Simulation summary

| formula | case | method | remark | lower limit of log10 of the uptake rate on Ru(0001) over that on HfO2 (150 °C) | lower limit of log10 of the uptake rate on Ru(0001) over that on HfO2 (250 °C) | upper limit of log10 of the uptake rate on Ru(0001) over that on HfO2 (150 °C) | upper limit of log10 of the uptake rate on Ru(0001) over that on HfO2 (250 °C) |
|---|---|---|---|---|---|---|---|
| clean (0001) surface of ruthenium in comparison with amorphous HfO2 bearing 6.7 OH per square nanometer | initial uptake of tricarbonyl(trimethylenemethane)ruthenium after the inhibitor butylphosphonic acid (100 Pa; a layer with a one-molecule gap in each cell wherever it stays), precursor at 10 Pa | transition-state theory on optB88-vdW//r2SCAN+rVV10 (no better than guessing on published processes) | r2SCAN+rVV10 missed its lab check on sticking probabilities; first steps on ideal surfaces, not a film's selectivity; one patch of a glass that a learned potential made; the limits are for a further step that takes 1 s or no time; this approach missed its lab check on selectivity; uptake on HfO2 may be too high; uptake on Ru(0001) is rough | -17.8 | -14.3 | -14.5 | -9.2 |